Relaxed structures from a DFT study of interstitial Ni in Al7BN8 (Cm)

They can include metastable forms and reference structures, such as a clean host or a free molecule. Learned potentials proposed many of the starting structures, and made any amorphous part.

A periodic cell (Al42B6N48Ni, charge -1, net moment 1 μB), relaxed in DD-RSH-CAM with forces of up to 0.19 eV/Å left:
97
Lattice="9.7657 0 0.0055 4.8829 -9.1373 0.0027 -0.0177 0 -10.5579" pbc="T T T"
Al 9.826 -6.105 -10.482
N 8.007 -6.084 -10.24
N 5.519 -7.68 -9.65
Al 2.56 -4.607 -9.659
N 5.51 -4.584 -9.667
N 5.53 -1.568 -9.671
Al 2.526 -1.516 -9.658
Al 7.411 -1.543 -9.666
Al 7.407 -7.679 -9.594
N 10.436 -7.638 -9.633
Al 12.299 -7.606 -9.648
N 10.465 -4.58 -9.626
Al 7.392 -4.515 -9.55
N 10.411 -1.522 -9.647
Al 9.864 -7.663 -7.869
Al 4.993 -7.636 -7.871
Al 4.981 -4.61 -7.876
Al 9.882 -4.565 -7.866
Al 9.867 -1.564 -7.873
Al 4.99 -1.544 -7.886
N 7.944 -7.814 -7.758
N 12.843 -7.502 -7.806
N 3.076 -4.728 -7.808
N 7.954 -4.401 -7.759
N 7.956 -1.64 -7.849
N 3.074 -1.436 -7.828
N 5.726 -3.072 -7.055
N 5.594 -6.118 -7.02
Al 7.434 -6.094 -6.996
N 10.622 -6.124 -7.045
B 12.264 -6.125 -7.021
Al 2.532 -3.072 -6.994
B 7.383 -3.076 -6.995
N 10.459 -3.062 -6.989
N 0.85 -0.036 -7.036
B 2.497 -0.03 -7.006
N 5.575 -0.035 -7.012
Al 7.414 -0.026 -7.01
N 7.854 -3.052 -5.503
N 12.8 -6.142 -5.44
N 2.996 -0.066 -5.444
Al 4.925 -6.132 -5.304
N 8.06 -6.107 -5.265
Al 9.936 -6.118 -5.289
N 3.192 -3.066 -5.282
Al 5.069 -3.074 -5.288
Al 9.745 -3.107 -5.27
Al 0.128 -0.065 -5.299
Al 4.898 -0.043 -5.303
N 8.021 -0.032 -5.279
Al 7.371 -7.647 -4.48
N 5.487 -7.657 -4.405
N 10.372 -7.669 -4.382
Al 12.248 -7.676 -4.408
Al 2.597 -4.58 -4.426
N 5.527 -4.624 -4.377
N 10.525 -4.599 -4.45
Al 2.503 -1.608 -4.381
N 10.384 -1.597 -4.371
N 5.524 -1.528 -4.379
Al 7.409 -1.54 -4.385
Al 7.437 -4.607 -4.301
N 8.372 -3.765 -2.941
Al 10.053 -4.461 -2.676
Al 4.843 -7.797 -2.646
N 7.834 -7.72 -2.643
N 12.733 -7.725 -2.557
Al 9.791 -7.597 -2.606
Al 5 -4.621 -2.602
Al 9.774 -1.639 -2.607
Al 4.977 -1.549 -2.607
N 3.079 -4.473 -2.546
N 3.086 -1.72 -2.537
N 7.869 -1.185 -2.521
B 7.024 -6.445 -2.322
N 10.555 -9.117 -1.758
B 12.197 -9.071 -1.79
N 5.565 -6.302 -1.826
N 5.584 -3.076 -1.752
Al 7.397 -2.795 -1.751
N 0.632 -0.11 -1.753
N 10.391 -6.074 -1.734
Al 12.269 -6.091 -1.715
B 2.538 -3.04 -1.726
N 10.745 -3.032 -1.709
Al 2.467 -0.134 -1.716
Ni 8.019 -5.052 -1.414
N 12.776 -9.129 -0.128
N 3.07 -3.057 -0.124
Al 5.053 -6.155 -0.013
N 12.93 -6.111 0.007
Al 4.943 -3.074 -0.023
N 8.068 -3.056 -0.014
Al 9.97 -3.071 0.003
Al 0.021 -0.036 -0.025
N 3.152 -0.017 0.002
Al 5.037 -0.012 -0.001

A periodic cell (Al42B6N48Ni, charge -2), relaxed in DD-RSH-CAM with forces of up to 0.14 eV/Å left:
97
Lattice="9.7657 0 0.0055 4.8829 -9.1373 0.0027 -0.0177 0 -10.5579" pbc="T T T"
Al 9.822 -6.098 -10.505
N 12.931 -6.104 -10.548
N 8.05 -3.014 -10.539
N 3.146 -0.021 -10.547
N 7.999 -6.086 -10.234
N 5.52 -7.673 -9.654
Al 12.304 -7.596 -9.656
Al 2.559 -4.606 -9.663
N 5.514 -4.567 -9.661
N 5.527 -1.556 -9.664
Al 2.528 -1.514 -9.655
Al 7.408 -1.524 -9.652
N 10.417 -1.517 -9.651
Al 7.407 -7.681 -9.599
N 10.439 -7.629 -9.639
N 10.463 -4.577 -9.631
Al 7.398 -4.496 -9.56
Al 9.858 -7.654 -7.875
Al 4.994 -7.631 -7.875
Al 4.984 -4.601 -7.875
Al 9.874 -4.563 -7.869
Al 9.863 -1.558 -7.877
Al 4.985 -1.534 -7.881
N 7.94 -7.814 -7.779
N 12.844 -7.499 -7.81
N 3.076 -4.717 -7.811
N 7.95 -4.393 -7.77
N 7.957 -1.617 -7.842
N 3.072 -1.436 -7.824
N 10.636 -6.116 -7.059
N 5.724 -3.061 -7.052
N 5.589 -6.114 -7.027
Al 7.434 -6.094 -7.019
B 12.261 -6.119 -7.028
Al 2.522 -3.065 -6.993
B 7.379 -3.081 -6.965
N 10.45 -3.06 -6.995
N 0.847 -0.034 -7.042
B 2.49 -0.018 -6.996
N 5.564 -0.022 -7.011
Al 7.405 -0.017 -7.005
N 7.848 -3.053 -5.48
N 8.115 -6.124 -5.35
N 12.783 -6.133 -5.446
N 2.978 -0.032 -5.44
Al 4.904 -6.132 -5.309
Al 9.958 -6.117 -5.299
Al 5.063 -3.063 -5.289
Al 9.723 -3.121 -5.274
N 3.177 -3.046 -5.285
Al 0.126 -0.072 -5.302
Al 4.876 -0.015 -5.297
N 8.019 -0.041 -5.283
N 5.45 -7.669 -4.426
N 10.407 -7.663 -4.385
Al 12.271 -7.682 -4.405
Al 7.352 -7.547 -4.409
Al 2.586 -4.561 -4.42
N 5.458 -4.612 -4.4
N 10.508 -4.591 -4.429
Al 2.498 -1.578 -4.388
N 10.373 -1.606 -4.369
N 5.508 -1.512 -4.38
Al 7.394 -1.55 -4.396
Al 7.36 -4.845 -4.178
N 8.284 -3.972 -2.833
Al 4.883 -7.742 -2.651
N 7.928 -7.755 -2.637
N 12.766 -7.75 -2.556
Al 9.825 -7.622 -2.609
Al 4.971 -4.613 -2.614
Al 10.021 -4.498 -2.645
Al 4.973 -1.552 -2.608
Al 9.815 -1.588 -2.596
B 7.062 -6.373 -2.514
N 3.062 -4.462 -2.539
N 3.076 -1.714 -2.537
N 7.899 -1.244 -2.524
B 12.226 -9.107 -1.789
N 5.566 -6.239 -1.838
N 5.578 -3.072 -1.752
N 0.66 -0.069 -1.75
N 5.708 -0.006 -1.758
N 10.443 -6.103 -1.735
Al 12.3 -6.11 -1.718
B 2.522 -3.042 -1.734
N 10.721 -3.03 -1.716
Al 7.409 -2.851 -1.731
Al 2.501 -0.102 -1.718
Ni 7.969 -5.168 -1.366
N 12.789 -9.125 -0.131
N 3.066 -3.055 -0.126
Al 5.085 -6.137 -0.029
Al 4.944 -3.064 -0.025
Al 9.958 -3.065 0.004
Al 0.034 -0.026 -0.027
Al 5.046 -0.007 -0.004

A periodic cell (Al42B6N48Ni, charge -2), relaxed in DD-RSH-CAM with forces of up to 0.15 eV/Å left:
97
Lattice="9.7657 0 0.0055 4.8829 -9.1373 0.0027 -0.0177 0 -10.5579" pbc="T T T"
Al 9.83 -6.1 -10.481
N 12.924 -6.105 -10.549
N 3.141 -0.021 -10.55
N 8.025 -6.083 -10.164
N 5.521 -7.678 -9.654
Al 12.309 -7.6 -9.652
Al 2.565 -4.604 -9.658
N 5.512 -4.572 -9.663
N 5.534 -1.559 -9.67
Al 2.532 -1.519 -9.655
Al 7.416 -1.532 -9.665
N 10.418 -1.521 -9.653
Al 7.409 -7.684 -9.588
N 10.448 -7.638 -9.637
N 10.473 -4.573 -9.626
Al 7.393 -4.501 -9.536
Al 9.857 -7.659 -7.876
Al 4.995 -7.634 -7.874
Al 4.98 -4.606 -7.875
Al 9.876 -4.562 -7.867
N 7.961 -1.612 -7.858
Al 9.864 -1.561 -7.878
Al 4.987 -1.539 -7.887
N 7.939 -7.826 -7.766
N 12.845 -7.5 -7.807
N 3.077 -4.72 -7.807
N 7.951 -4.386 -7.758
N 3.074 -1.442 -7.827
N 10.633 -6.12 -7.058
N 5.722 -3.066 -7.054
N 5.592 -6.116 -7.026
Al 7.436 -6.094 -7.018
B 12.26 -6.122 -7.027
Al 2.521 -3.067 -6.991
B 7.374 -3.087 -6.964
N 10.448 -3.06 -6.986
N 0.846 -0.037 -7.04
B 2.491 -0.022 -6.99
N 5.565 -0.028 -7.014
Al 7.405 -0.02 -7.01
N 7.843 -3.041 -5.496
N 12.787 -6.136 -5.448
N 2.981 -0.044 -5.443
Al 4.909 -6.134 -5.308
N 8.106 -6.126 -5.338
Al 9.954 -6.12 -5.297
N 3.184 -3.051 -5.285
Al 5.07 -3.068 -5.286
Al 9.712 -3.124 -5.263
Al 0.122 -0.077 -5.302
Al 4.88 -0.022 -5.299
N 8.015 -0.042 -5.285
N 5.45 -7.672 -4.425
N 10.402 -7.666 -4.386
Al 12.268 -7.681 -4.408
Al 7.352 -7.575 -4.426
Al 2.593 -4.566 -4.423
N 5.472 -4.618 -4.394
N 10.519 -4.598 -4.438
Al 2.498 -1.586 -4.385
Al 7.397 -1.554 -4.396
N 10.376 -1.607 -4.37
N 5.511 -1.515 -4.379
Al 7.377 -4.836 -4.155
N 8.335 -3.854 -2.901
Al 10.032 -4.478 -2.66
N 7.915 -7.768 -2.65
Al 4.872 -7.749 -2.649
N 12.751 -7.737 -2.555
Al 9.81 -7.614 -2.611
Al 4.969 -4.617 -2.614
Al 9.796 -1.603 -2.603
Al 4.972 -1.55 -2.609
B 7.046 -6.388 -2.528
N 3.059 -4.463 -2.538
N 3.079 -1.719 -2.533
N 7.886 -1.214 -2.526
N 10.58 -9.134 -1.756
B 12.213 -9.087 -1.796
N 5.558 -6.247 -1.835
N 5.579 -3.075 -1.756
Al 7.405 -2.824 -1.752
N 0.65 -0.079 -1.754
N 10.412 -6.088 -1.727
Al 12.283 -6.101 -1.717
B 2.525 -3.039 -1.736
N 10.728 -3.025 -1.712
Al 2.491 -0.11 -1.721
Ni 7.992 -5.098 -1.342
N 12.788 -9.126 -0.132
N 3.072 -3.057 -0.128
Al 5.077 -6.144 -0.028
Al 4.948 -3.065 -0.025
Al 9.965 -3.07 0.002
N 8.067 -3.044 -0.003
Al 0.031 -0.031 -0.029
Al 5.043 -0.008 -0.004

A periodic cell (Al42B6N48Ni, charge -1, atomic moments summing to 0.5 μB), relaxed in r2SCAN:
97
Lattice="9.7657 0 0.0055 4.8829 -9.1373 0.0027 -0.0177 0 -10.5579" pbc="T T T"
N 5.51 -7.619 -9.657
Al 7.392 -7.614 -9.665
Al 12.26 -7.548 -9.658
Al 2.563 -4.569 -9.69
N 10.481 -4.552 -9.703
N 5.503 -4.521 -9.673
Al 7.397 -4.518 -9.655
Al 2.488 -1.468 -9.692
N 5.476 -1.484 -9.694
Al 7.359 -1.526 -9.733
N 10.382 -1.471 -9.668
N 10.372 -7.544 -9.648
N 8.21 -5.117 -8.129
Al 4.96 -7.588 -7.886
Al 9.814 -7.557 -7.874
Al 9.97 -4.622 -7.917
Al 4.982 -4.537 -7.893
Al 9.825 -1.515 -7.888
Al 4.867 -1.384 -7.933
N 7.898 -1.406 -7.928
N 7.902 -7.886 -7.809
N 12.83 -7.429 -7.818
N 3.071 -4.667 -7.828
N 2.993 -1.395 -7.844
B 7.067 -2.688 -7.61
N 5.59 -2.886 -7.114
B 2.451 -0.031 -7.067
N 5.692 -9.13 -7.039
N 10.418 -9.072 -7.021
Al 12.255 -9.025 -6.986
Al 7.383 -6.282 -7.01
N 5.556 -6.073 -7.025
N 10.692 -6.099 -7.009
B 12.271 -6.09 -7.011
Al 2.52 -3.035 -7.006
N 10.431 -3.029 -7.021
Ni 7.931 -3.994 -6.602
N 12.812 -6.081 -5.406
N 3.011 -0.006 -5.416
Al 5.039 -9.129 -5.279
Al 9.787 -9.108 -5.297
N 12.922 -9.118 -5.268
Al 4.925 -6.074 -5.299
N 8.063 -6.104 -5.269
Al 9.95 -6.064 -5.278
N 3.18 -3.032 -5.282
Al 5.072 -3 -5.292
Al 9.83 -3.043 -5.234
N 8.003 -3.046 -4.945
N 5.539 -7.576 -4.385
Al 7.419 -7.602 -4.379
N 10.424 -7.617 -4.378
Al 12.301 -7.619 -4.375
N 5.514 -4.571 -4.378
N 10.477 -4.554 -4.354
Al 2.571 -4.529 -4.383
Al 2.548 -1.541 -4.385
N 5.531 -1.459 -4.374
N 10.45 -1.512 -4.365
Al 7.394 -4.64 -4.272
Al 7.415 -1.446 -4.312
Al 4.994 -7.601 -2.605
Al 9.876 -7.576 -2.605
N 7.967 -7.503 -2.556
Al 9.886 -4.57 -2.596
Al 4.99 -4.535 -2.593
Al 4.997 -1.505 -2.598
Al 9.875 -1.484 -2.601
N 12.847 -7.704 -2.543
N 7.964 -4.738 -2.48
N 3.086 -4.419 -2.531
N 3.083 -1.637 -2.539
N 7.958 -1.329 -2.488
N 10.62 -9.101 -1.76
N 5.733 -6.074 -1.766
B 2.5 -3.022 -1.75
N 10.628 -3.02 -1.768
N 5.578 -9.111 -1.735
Al 7.417 -9.123 -1.731
B 12.266 -9.107 -1.723
B 7.392 -6.078 -1.71
N 10.465 -6.077 -1.722
Al 12.303 -6.069 -1.717
N 5.598 -3.02 -1.745
Al 7.441 -3.037 -1.74
N 12.766 -9.088 -0.152
N 7.877 -6.092 -0.194
N 3.031 -3.01 -0.161
Al 4.899 -9.109 -0.025
N 8.033 -9.109 -0.004
Al 9.905 -9.078 -0.02
Al 5.056 -6.075 -0.008
N 12.949 -6.078 0.001
Al 9.774 -6.039 -0.007
Al 4.922 -3.01 -0.03
N 8.075 -3.029 -0.018
Al 9.944 -3.024 -0.009
